Simulation summary

NiFr₂H₄ (I4/mmm, no. 139) by mBJ => conduction-band effective mass 0.70 m₀
Al4AsSb3 (P3m1), (11-20) surface, 10.6 Å film by LAK => computed minimum direct band gap 1.700 eV
AuAgC₂N₂S₂ (Cc, no. 9) by DFT-HSE06 => E_form 0.23 eV/atom
Au₂Ir₂RhRu₃Mg₈ (Pm, no. 6) by PET-OMAD-S (machine-learned potential) => isotropic aggregate V_S 2.469 km s⁻¹, Debye characteristic temperature from elastic data 332.5 K
CuNpPO (P4/nmm, no. 129), neutral vacancy on the O sublattice (VO), cell size N_atoms = 32 by DFT-PBEsol => DOS within ~0.4 eV of E_F 1.306 states/eV per atom, spin polarization near the Fermi level 93.70 %, M_tot per cell 26.37 μB, largest local magnetic moment (spin contribution) 2.757 μB
CsB₃H₃ (Fm-3m, no. 225), neutral vacancy on the B sublattice (VB), cell size N_atoms = 28 by DD-r2SCANH => computed energy of the lowest unoccupied state relative to the highest occupied state 3.263 eV, M_tot per cell 1 μB, largest local magnetic moment (spin contribution) 0.135 μB
In2Ga2As3Sb (Fmm2), Si substituting for Sb, 1 in 4 by DFT-HSE06 => computed largest gap near E_F 0.445 eV, computed energy of the lowest unoccupied state relative to the highest occupied state 0.000 eV
Al₄Cu₂Ag (100) (I4mm, no. 107), film thickness 5.5 Å by HSEsol (remark: doubtful: the cells may differ in a second way, such as a distortion that only some of them made, so their differences needn't come from the stated change) => DOS within ~0.2 eV of E_F 0.263 states/eV per atom
MnLa₂KO₅ (Immm, no. 71) by DFT-r2SCAN => DOS within ~0.4 eV of E_F 0.171 states/eV per atom, spin polarization near the Fermi level 100 %, largest local magnetic moment (spin contribution) 3.541 μB
CrMo₄V₈ (C2/m, no. 12) by DFT-PBEsol (remark: without LO-TO splitting) => ω_max(Γ) 295 cm⁻¹
Si₂CGe (Pmc2₁, no. 26), Pb-on-Si substitution (PbSi) (site 1 of 4), 1/16 substitution by r2SCAN+SOC (remark: doubtful: it includes the strain energy of another functional's geometry) => substitution energy E_sub 2.19 eV
AlCoMnB₂ (010) (Amm2, no. 38), film thickness 7.2 Å by DFT-HSE06 (remark: doubtful) => work function 4.72 eV
Ru₇B₃ (P6₃mc, no. 186), Pt-on-Ru substitution (PtRu) (site 1 of 3), 1/28 substitution by DFT-r2SCAN => unit-cell parameter a 7.476 Å, lattice parameter c 4.702 Å, average nearest-neighbor distance at the 3-coordinate dopant site 2.204 Å, ΔV/V (per-atom volumes) 0.406 %
Cu₃Hg₂Ag₂Pt (Pmmm, no. 47) by r2SCAN-L => DOS within ~0.4 eV of E_F 0.303 states/eV per atom
CrCoAs₂ (100) (Pmn2₁, no. 31), film thickness 3.5 Å by PBEsol+DMFT => maximum dynamically screened moment of a d shell in the paramagnetic state 2.443 μB, largest equal-time local magnetic moment of any d shell 3.029 μB
Au₂Pt (0001) (P-3m1, no. 164), film thickness 14.1 Å by DFT-PBEsol => DOS within ~0.2 eV of E_F 0.437 states/eV per atom
vysotskite (PdS), Bi-on-Pd substitution (BiPd) (site 3 of 3), 1/16 substitution by DFT-r2SCAN => computed energy of the lowest unoccupied state relative to the highest occupied state 0.000 eV
Sc₂S₃ (Fddd, no. 70), Se-on-S substitution (SeS) (site 2 of 2), 1/24 substitution by PET-OMat-S+D3(BJ) (machine-learned potential) => substitution energy E_sub 0.59 eV
CaMgAg4Au (I-4m2) by DFT (LDA) (remark: doubtful: it includes the strain energy of another functional's geometry) => E_form -0.27 eV/atom
Al₃AgP₂Te₂ (P-4m2, no. 115) by DFT-PBEsol => conduction-band effective mass 0.40 m₀
Ga₃PdPt₄Sr₂ (P-4m2, no. 115) by DFT-r2SCAN => unit-cell parameter a 4.214 Å, lattice parameter c 10.99 Å
BeZn3Se4 (R3m), (11-20) surface, 5.8 Å film by DFT-r2SCAN => surface energy σ 0.44 J/m^2
Au₄LaSb (F-43m, no. 216), neutral B in an interstitial position (Bᵢ), cell size N_atoms = 24 by WC => DOS within ~0.4 eV of E_F 0.386 states/eV per atom
Pt3Ni4 (R3m), Pd substituting for Ni (site 2 of 4), 25% Pd by DFT-PBEsol => DOS within ~0.4 eV of E_F 1.441 states/eV per atom, spin polarization near the Fermi level -45.70 %, M_tot per cell 3.448 μB, largest local magnetic moment (spin contribution) 0.864 μB